DFT results

- gas-phase reaction YMe3 → YMe2 + Me: a collision-limit estimate on r2SCAN-D4//PBE0-D3(BJ) (remark: not checked against measurements) upper-limit estimate of log10(k∞ / s⁻¹) at T = 200 °C -10.2, upper-limit estimate of log10(k∞ / s⁻¹) at T = 300 °C -5.3, upper-limit estimate of log10(k∞ / s⁻¹) at T = 400 °C -1.9
- gas-phase reaction GeMe2(NMe2)2 → GeMe(NMe2)2 + Me: a collision-limit estimate on PBE0-D3(BJ) (remark: not checked against measurements) upper-limit estimate of log10(k∞ / s⁻¹) at T = 200 °C -15.5, upper-limit estimate of log10(k∞ / s⁻¹) at T = 300 °C -9.5, upper-limit estimate of log10(k∞ / s⁻¹) at T = 400 °C -5.3
- the gas-phase reaction BCl2(OiPr) → BCl2 + OiPr: a collision-limit estimate on ωB97M(2)//PBE0-D3(BJ) (remark: not checked against measurements) upper-limit estimate of log10(k∞ / s⁻¹) at T = 200 °C -44.6, upper-limit estimate of log10(k∞ / s⁻¹) at T = 300 °C -33.4, upper-limit estimate of log10(k∞ / s⁻¹) at T = 400 °C -25.5
- the gas-phase reaction Cu(dmae)2 → Cu(dmae) + dmae, dmae: 2-dimethylaminoethoxo: a collision-limit estimate on ωB97M-V//PBE0-D3(BJ) (remark: not checked against measurements) upper-limit estimate of log10(k∞ / s⁻¹) at T = 200 °C -17.6, upper-limit estimate of log10(k∞ / s⁻¹) at T = 300 °C -10.8, upper-limit estimate of log10(k∞ / s⁻¹) at T = 400 °C -6.0
- the gas-phase reaction WO2(OtBu)2 → WO2(OtBu) + OtBu: a collision-limit estimate on r2SCAN-D4//PBE0-D3(BJ) (remark: not checked against measurements) upper-limit estimate of log10(k∞ / s⁻¹) at T = 200 °C -28.9, upper-limit estimate of log10(k∞ / s⁻¹) at T = 300 °C -20.2, upper-limit estimate of log10(k∞ / s⁻¹) at T = 400 °C -14.1
- gas-phase reaction Ru(EtCp)Me(CO)2 → RuMe(CO)2 + EtCp: a collision-limit estimate on ωB97M-V//PBE0-D3(BJ) (remark: not checked against measurements; unsure, as CCSD(T) disagrees) upper-limit estimate of log10(k∞ / s⁻¹) at T = 200 °C -23.8, upper-limit estimate of log10(k∞ / s⁻¹) at T = 300 °C -15.9, upper-limit estimate of log10(k∞ / s⁻¹) at T = 400 °C -10.3
- gas-phase reaction TaF2(OH)3 → TaF2(OH)2 + OH: a collision-limit estimate on r2SCAN-D4//PBE0-D3(BJ) (remark: not checked against measurements) upper-limit estimate of log10(k∞ / s⁻¹) at T = 200 °C -33.9, upper-limit estimate of log10(k∞ / s⁻¹) at T = 300 °C -24.7, upper-limit estimate of log10(k∞ / s⁻¹) at T = 400 °C -18.3
- gas-phase reaction B(OH)3 → B(OH)2 + OH: a collision-limit estimate on r2SCAN-D4//PBE0-D3(BJ) (remark: not checked against measurements) upper-limit estimate of log10(k∞ / s⁻¹) at T = 200 °C -46.2, upper-limit estimate of log10(k∞ / s⁻¹) at T = 300 °C -34.9, upper-limit estimate of log10(k∞ / s⁻¹) at T = 400 °C -27.0
- the gas-phase reaction AgCl → Ag + Cl: a collision-limit estimate on ωB97M(2)//PBE0-D3(BJ) (remark: not checked against measurements) upper-limit estimate of log10(k∞ / s⁻¹) at T = 200 °C -19.6, upper-limit estimate of log10(k∞ / s⁻¹) at T = 300 °C -13.6, upper-limit estimate of log10(k∞ / s⁻¹) at T = 400 °C -9.4
- gas-phase reaction GeF3Cl → GeF3 + Cl: a collision-limit estimate on ωB97M-V//PBE0-D3(BJ) (remark: not checked against measurements) upper-limit estimate of log10(k∞ / s⁻¹) at T = 200 °C -25.6, upper-limit estimate of log10(k∞ / s⁻¹) at T = 300 °C -18.1, upper-limit estimate of log10(k∞ / s⁻¹) at T = 400 °C -12.9
- gas-phase reaction WCl5(NH2) → WCl4(NH2) + Cl: a collision-limit estimate on ωB97M(2)//PBE0-D3(BJ) (remark: not checked against measurements) upper-limit estimate of log10(k∞ / s⁻¹) at T = 200 °C -3.7, upper-limit estimate of log10(k∞ / s⁻¹) at T = 300 °C -0.1, upper-limit estimate of log10(k∞ / s⁻¹) at T = 400 °C 2.5
- the gas-phase reaction Fe(iPrCp)2 → Fe(iPrCp) + iPrCp: a collision-limit estimate on ωB97M(2)//PBE0-D3(BJ) (remark: not checked against measurements; far from the other functionals; a ground state's spin is unsure) upper-limit estimate of log10(k∞ / s⁻¹) at T = 200 °C -45.9, upper-limit estimate of log10(k∞ / s⁻¹) at T = 300 °C -33.7, upper-limit estimate of log10(k∞ / s⁻¹) at T = 400 °C -25.2
- gas-phase reaction SnF2(OH)2 → SnF2(OH) + OH: a collision-limit estimate on ωB97M(2)//PBE0-D3(BJ) (remark: not checked against measurements) upper-limit estimate of log10(k∞ / s⁻¹) at T = 200 °C -22.5, upper-limit estimate of log10(k∞ / s⁻¹) at T = 300 °C -15.4, upper-limit estimate of log10(k∞ / s⁻¹) at T = 400 °C -10.5
- gas-phase reaction HfCpMe3 → HfCpMe2 + Me: a collision-limit estimate on ωB97M(2)//PBE0-D3(BJ) (remark: not checked against measurements) upper-limit estimate of log10(k∞ / s⁻¹) at T = 200 °C -17.4, upper-limit estimate of log10(k∞ / s⁻¹) at T = 300 °C -11.0, upper-limit estimate of log10(k∞ / s⁻¹) at T = 400 °C -6.6
- gas-phase reaction Mo(CO)5(NMe3) → Mo(CO)5 + NMe3: a collision-limit estimate on r2SCAN-D4//PBE0-D3(BJ) (remark: not checked against measurements) upper-limit estimate of log10(k∞ / s⁻¹) at T = 200 °C 4.1, upper-limit estimate of log10(k∞ / s⁻¹) at T = 300 °C 6.5, upper-limit estimate of log10(k∞ / s⁻¹) at T = 400 °C 8.3
- gas-phase reaction SnH(NMe2)3 → Sn(NMe2)3 + H: a collision-limit estimate on ωB97M(2)//PBE0-D3(BJ) (remark: not checked against measurements) upper-limit estimate of log10(k∞ / s⁻¹) at T = 200 °C -15.1, upper-limit estimate of log10(k∞ / s⁻¹) at T = 300 °C -9.6, upper-limit estimate of log10(k∞ / s⁻¹) at T = 400 °C -5.7
- gas-phase reaction Ru(Me-amd)2(CO)2 → Ru(Me-amd)(CO)2 + Me-amd, Me-amd: N,N'-dimethylacetamidinato: a collision-limit estimate on ωB97M-V//PBE0-D3(BJ) (remark: not checked against measurements; unsure, as CCSD(T) disagrees) upper-limit estimate of log10(k∞ / s⁻¹) at T = 200 °C -11.1, upper-limit estimate of log10(k∞ / s⁻¹) at T = 300 °C -5.4, upper-limit estimate of log10(k∞ / s⁻¹) at T = 400 °C -1.3
- the gas-phase reaction AlH3(NEtMe2) → AlH2(NEtMe2) + H: a collision-limit estimate on PBE0-D3(BJ) (remark: not checked against measurements) upper-limit estimate of log10(k∞ / s⁻¹) at T = 200 °C -21.6, upper-limit estimate of log10(k∞ / s⁻¹) at T = 300 °C -14.9, upper-limit estimate of log10(k∞ / s⁻¹) at T = 400 °C -10.2
- gas-phase reaction SiEt2 → SiEt + Et: a collision-limit estimate on ωB97M(2)//PBE0-D3(BJ) (remark: not checked against measurements) upper-limit estimate of log10(k∞ / s⁻¹) at T = 200 °C -13.3, upper-limit estimate of log10(k∞ / s⁻¹) at T = 300 °C -7.6, upper-limit estimate of log10(k∞ / s⁻¹) at T = 400 °C -3.5
- gas-phase reaction Ni(CO)3(NMe3) → Ni(CO)3 + NMe3: a collision-limit estimate on ωB97M-V//PBE0-D3(BJ) (remark: not checked against measurements; unsure, as CCSD(T) disagrees; at the collision or kT/h limit) upper-limit estimate of log10(k∞ / s⁻¹) at T = 400 °C 13.1
- the gas-phase reaction HfCl3(NHMe) → HfCl3 + NHMe: a collision-limit estimate on PBE0-D3(BJ) (remark: not checked against measurements) upper-limit estimate of log10(k∞ / s⁻¹) at T = 200 °C -26.5, upper-limit estimate of log10(k∞ / s⁻¹) at T = 300 °C -18.7, upper-limit estimate of log10(k∞ / s⁻¹) at T = 400 °C -13.2
- the gas-phase reaction YCp2I → YCp2 + I: a collision-limit estimate on CCSD(T)//PBE0-D3(BJ) (remark: not checked against measurements; the program warned about an electronic state) upper-limit estimate of log10(k∞ / s⁻¹) at T = 200 °C -28.2, upper-limit estimate of log10(k∞ / s⁻¹) at T = 300 °C -20.3, upper-limit estimate of log10(k∞ / s⁻¹) at T = 400 °C -14.8
- gas-phase reaction GeMe3(OiPr) → GeMe2(OiPr) + Me: a collision-limit estimate on ωB97M-V//PBE0-D3(BJ) (remark: not checked against measurements) upper-limit estimate of log10(k∞ / s⁻¹) at T = 200 °C -18.2, upper-limit estimate of log10(k∞ / s⁻¹) at T = 300 °C -11.8, upper-limit estimate of log10(k∞ / s⁻¹) at T = 400 °C -7.3
- gas-phase reaction AuI → Au + I: a collision-limit estimate on r2SCAN-D4//PBE0-D3(BJ) (remark: not checked against measurements) upper-limit estimate of log10(k∞ / s⁻¹) at T = 200 °C -11.6, upper-limit estimate of log10(k∞ / s⁻¹) at T = 300 °C -7.0, upper-limit estimate of log10(k∞ / s⁻¹) at T = 400 °C -3.9